DFT results

1. Si(100) covered by CoSi2, with Pt segregated at the interface: r2SCAN with HSE06 band edges (remark: this method failed its lab check) Schottky barrier height for electrons 0.60 eV, Schottky barrier height for holes 0.52 eV
2. ZrO2 covered by largely disordered Pb3Pd, with 7 O/nm² at the interface: DFT (r2SCAN) (remark: a learned potential made the glass; this method failed its lab check) EWF 4.786 eV
3. GaAs/Al0.1875Ga0.8125As on GaAs(001): HSE06+SOC conduction band offset (Al0.1875Ga0.8125As relative to GaAs) 0.119 eV, valence band offset (GaAs relative to Al0.1875Ga0.8125As) 0.111 eV, computed E_g(GaAs) 1.304 eV, computed E_g(Al0.1875Ga0.8125As) 1.534 eV
4. junction between β-(AlxGa1−x)2O3 (x = 0.375) and β-Ga2O3, strained to β-Al0.5Ga1.5O3 (010): a dielectric-dependent hybrid+SOC (remark: this method failed a lab check: barrier for holes) valence band offset (β-Al0.75Ga1.25O3 relative to β-Ga2O3) 0.033 eV